DFT results

According to r²SCAN, the F interstitial in ζ-Ti₄N₃ has a change of the cell's net moment with one F atom added of 0.00 μB.
According to r²SCAN, the F interstitial in Zr₅NbC₆ (No. 12) has a change of the cell's net moment with one F atom added of 0.00 μB.
According to revTPSS, the F interstitial in Zr₄AlC₃ (No. 194) has a change of the cell's net moment with one F atom added of 0.00 μB.
According to r²SCAN, interstitial F in BaGdO3 (R-3c) has a change of the cell's net moment with one F atom added of 1 μB.